Calculated properties

Compound & Case & Functional & Remark & Initial-state Ga 1s core-level binding energy shift relative to the Ga average in the defect-free film [eV] & Ga 1s BE shift (initial state only, same atom, defective minus pristine) [eV] \\
\hline
amorphous-phase InGaZnO$_4$ & Ga atom (bonded to 4 O; 3.31 Å from the defect) at interstitial H (charge +1; as a hydroxyl; nearest metals In at 2.6 Å, In at 2.6 Å, In at 2.8 Å, Ga at 3.3 Å and In at 3.3 Å) & r2SCAN & not checked against measurements; a learned potential made the glass; without the cell's charged background, about 0.2 eV higher per unit of positive charge; with the core hole its sign may differ & 0.18 & 0.11 \\